First-principles data

ordered Mg$_{0.5}$Cd$_{0.5}$TiN$_{2}$ (No. 7) by AM05 (remark: doubtful: it includes the strain energy of another functional's geometry) → energy of mixing from CdTiN2 and MgTiN2 in the Pna21 structure 21.79 meV/atom